[r²SCAN] amorphous Ga-Zn mixed oxide with a molar Ga-to-Zn ratio of 2:1, O atom (bonded to 1 Ga and 2 Zn; 3.40 Å from the defect) at an O vacancy holding one H (charge -1; as H on metal; the missing O was bonded to 3 Ga; nearest metals Ga at 1.4 Å, Ga at 1.6 Å, Ga at 2.2 Å, Ga at 3.4 Å and Zn at 3.4 Å) (remark: such values missed their lab check; a learned potential made the glass; metals trap two of the electrons, and in HSE06 such forms are almost never as stable as charge +1): C_Q(¹⁷O) = -3.92 MHz, asymmetry parameter of the nuclear quadrupole interaction = 0.80
[a collision-limit estimate on ωB97M-V//PBE0-D3(BJ)] gas-phase reaction BF2(OH) → BF(OH) + F (remark: not checked against measurements): upper-limit estimate of log10(k_∞ / s⁻¹) at T = 200 °C = -60.7, upper-limit estimate of log10(k_∞ / s⁻¹) at T = 300 °C = -47.1, upper-limit estimate of log10(k_∞ / s⁻¹) at T = 400 °C = -37.5
[HSE] monoclinic O₂Zr, tin incorporated on the zirconium sublattice (SnZr), in its lowest form at each charge (remark: not checked against measurements): trace of the relaxation volume tensor for q = +1, E_F at the VBM = 1.1 Å3, defect relaxation volume in charge state +1 at E_F = E_CBM = 0.5 Å3
[transition-state theory on HSE06-D3(BJ)//r²SCAN+rVV10] a-SiO₂ with a surface OH coverage of 4.1 per nm², reaction O-H* + RuO4 → O-RuO3(OH)* at a full inhibitor layer of 1,2,4-triazole (bound by triazole + OH* → C2H2N3* + H2O; 3.4 per nm²), 1.45 nm² cell, gas at 10 Pa (remark: not checked against measurements; an unconfirmed saddle; its electronic state is in doubt; one patch of a glass that a learned potential made; the product can fall back, so it assumes a further step that takes 1 s; the slab has a lower form; with estimated vibrations): common logarithm of the net per-site reaction rate in s⁻¹ at 150 °C, competition from other reactions ignored = -33.6, common logarithm of the net per-site reaction rate in s⁻¹ at 250 °C, competition from other reactions ignored = -29.5, common logarithm of the net per-site reaction rate in s⁻¹ at 350 °C, competition from other reactions ignored = -26.7
[DD-r²SCAN] β-N₄Si₃, interstitial hydrogen atom neighboring carbon incorporated on the silicon sublattice (Hᵢ–C_{Si}), net spin 1 μB at charge 0 and 0 μB at charge -1, in a metastable form at charge -1 (remark: one charge is never the lowest (negative U); it has rearranged away from the named sites; such values missed their lab check): E(q = 0, R_eq of q = -1) − E(q = 0, R_eq of q = 0) = 1.72 eV, Huang-Rhys parameter for charge state 0, from the relaxed geometry of charge state -1 = 25, effective phonon energy ħΩ in charge state 0, along the 0/-1 configuration coordinate = 65 meV, E(q = -1, R_eq of q = 0) − E(q = -1, R_eq of q = -1) = 1.22 eV, Huang-Rhys parameter for charge state -1, from the relaxed geometry of charge state 0 = 15, effective phonon energy ħΩ in charge state -1, along the 0/-1 configuration coordinate = 74 meV
[ωB97M-V/SMD//B3LYP-D4] second transition state in the aqueous cleavage of the Si-O bond of Si(OH)3-OPO(OH)2 (a cluster model of phosphosilicate glass) by HF2⁻, 3 further explicit waters, etchant at 1 mol/L, associative path; at this point: Si-O breaks: Wiberg bond index (WBI) for the Si-O bond to the departing group = 0.25, q_IAO(central Si) = 1.94 e, partial charge on the leaving oxygen from intrinsic atomic orbital analysis = -0.99 e
[r²SCAN+rVV10] Si₂H₆ adsorption on Si(100)-2×1 with a single F on each atom of every dimer, coverage 0.85 per nm², intact (remark: at best metastable, as a reacted form is lower in r2SCAN+rVV10): energy cost of deforming the surface to its adsorbed geometry = 0.06 eV, deformation energy of the adsorbate = 0.06 eV, interaction energy of the strained adsorbate and surface in the distortion/interaction analysis = -0.51 eV, nonlocal correlation contribution to the adsorption energy (dispersion) = -0.28 eV
[HSE06 on r²SCAN geometries] amorphous indium gallium zinc oxide with an atomic ratio of In:Ga:Zn = 5:1:6, O atom (bonded to 1 In and 3 Zn; 3.67 Å from the defect) at interstitial H (charge +1; as a hydroxyl; nearest metals Zn at 2.5 Å, Zn at 2.6 Å, In at 2.6 Å, In at 2.6 Å and In at 2.8 Å) (remark: such values missed their lab check; a learned potential made the glass): C_Q(¹⁷O) = -3.95 MHz
[transition-state theory on optB88-vdW//r²SCAN+rVV10] amorphous Al2O3 with 7.2 OH per nm², reaction O-H* + Mo(MeCp)(CO)2(NO) → O-Mo(CO)2(NO)* + MeCpH (Mo(MeCp)(CO)2(NO) = dicarbonyl(methylcyclopentadienyl)(nitrosyl)molybdenum) at a full inhibitor layer of aniline (bound by aniline + OH* → C6H6N* + H2O; 4.5 per nm²), less one molecule per cell,, 1.11 nm² cell, gas at 10 Pa (remark: not checked against measurements; from a constrained structure, not a true saddle; one patch of a glass that a learned potential made; the final products' energy is unknown; the slab has a lower form; with estimated vibrations): common logarithm of the net per-site reaction rate in s⁻¹ at 150 °C, competition from other reactions ignored = -51.3, common logarithm of the net per-site reaction rate in s⁻¹ at 250 °C, competition from other reactions ignored = -42.0, common logarithm of the net per-site reaction rate in s⁻¹ at 350 °C, competition from other reactions ignored = -35.6
[ωB97X-D3(BJ)] gaseous TaCl4(O2CH), name: tetrachloro(formato)tantalum: zero-point energy = 0.815 eV
[HSE06 ΔSCF on r²SCAN geometries] amorphous indium gallium zinc oxide with an atomic ratio of In:Ga:Zn = 3:1:1, Zn atom (neighbours O at 1.93, 1.94, 1.99 and 2.06 Å; nearest metal In at 2.96 Å; 2.71 Å from the defect) at interstitial H (charge +1; as a hydroxyl; nearest metals Ga at 2.4 Å, Zn at 2.7 Å, Zn at 2.8 Å, Zn at 2.9 Å and Ga at 3.0 Å) (remark: not checked against measurements; a learned potential made the glass; without the cell's charged background, about 0.2 eV higher per unit of positive charge): Zn 2p binding energy relative to the average for zinc in the defect-free film = 0.30 eV
[transition-state theory on r²SCAN+rVV10] single Co adatom on the Mo(110) surface whose outermost layer is one-quarter Si (remark: not checked against measurements; functionals disagree on its spin; the added element's arrangement is assumed): Γ_hop per path in the easiest direction at 25 °C = 14 s⁻¹, Γ_hop per path in the easiest direction at 100 °C = 3000 s⁻¹, Γ_hop per path in the easiest direction at 250 °C = 1.3e+06 s⁻¹, Γ_hop per path in the easiest direction at 400 °C = 3.9e+07 s⁻¹
[optB88-vdW//rev-vdW-DF2] transfer of one oxygen atom from adsorbed MoO(NH)(OH)Cl to the Mo/N-terminated β-Mo₂N(001) surface to leave adsorbed Mo(NH)(OH)Cl (remark: the same calculation in rev-vdW-DF2 missed its lab check; the program warned about an electronic state): E_TS − E_IS, with the adsorbed reactant as initial state = 1.53 eV
[DFT-LDA] (111) rs-MgO/rs-BeO SL, 2 and 1 cation planes in turn, stress-free, space group Pc, pseudocubic axes a ≤ b ≤ c (remark: not checked against measurements; the rock-salt cell is probably only metastable; the rock-salt cell is far from its ideal form; functionals give different space groups): average polar shift of Mg in the a direction = 0.106 Å, average b-axis polar displacement of magnesium atoms = 0.106 Å, mean Mg polar displacement ⟨u_c⟩ = 0.089 Å, P_ion (formal charges) = 45.1 μC/cm2
[r²SCAN] F_i at the (110) twin boundary in MnP-type NiSi, one solute atom per 0.68 nm² (remark: not checked against measurements; the fracture surfaces are metastable): change in ideal work of separation per segregant atom, Rice-Wang thermodynamic model, segregant remaining at its as-fractured site (negative if embrittling) = -3.59 eV, segregation-induced change in ideal work of fracture per unit area, solute staying at its as-cleaved site = -0.85 J/m^2, E_FS^seg (interstitial site in bulk NiSi, solute unmoved by the cleavage, negative = binding) = -4.45 eV
[PBEsol on rescaled r²SCAN geometries] Al (Fm-3m), free-standing 0.45 nm diameter [111] nanowire, 7 atoms per repeat: density of states at the Fermi level = 0.218 states/(eV atom)